Relaxed structures from a DFT study of the gas-phase protolysis SiF4 + (CH3)2NNH2 → SiF3NHN(CH3)2 + HF

They can include metastable forms and fragments. Learned potentials proposed many of the starting structures.

A free molecule (2 C, 3 F, 7 H, 2 N and 1 Si atoms, singlet), relaxed in ωB97X-D3(BJ):
15
pbc="F F F"
C 0.711 -1.026 1.2
H 0.285 -0.7 2.172
H 1.752 -0.682 1.136
H 0.698 -2.126 1.163
N -0.039 -0.498 0.07
C -1.42 -0.957 0.039
H -1.911 -0.565 -0.862
H -1.99 -0.624 0.932
H -1.437 -2.057 0.002
N 0.023 0.909 0.043
H -0.402 1.411 0.814
Si 0.746 1.55 -1.325
F 2.243 1.078 -1.514
F 0.008 1.158 -2.669
F 0.734 3.128 -1.201

The reactants' complex (2 C, 4 F, 8 H, 2 N and 1 Si atoms, singlet), relaxed in ωB97X-D3(BJ):
17
pbc="F F F"
F -0.267 2.121 0.782
Si -0.682 0.712 1.441
F -1.997 -0.054 0.927
F 0.464 -0.103 2.226
F -1.367 1.341 2.758
C -0.451 0.375 -1.491
H -0.408 1.47 -1.527
H -1.499 0.055 -1.479
H 0.074 -0.046 -2.361
N 0.203 -0.096 -0.251
C 0.181 -1.575 -0.229
H 0.698 -1.96 -1.12
H 0.69 -1.929 0.676
H -0.862 -1.911 -0.211
N 1.599 0.292 -0.349
H 2.024 -0.001 0.528
H 1.6 1.31 -0.319
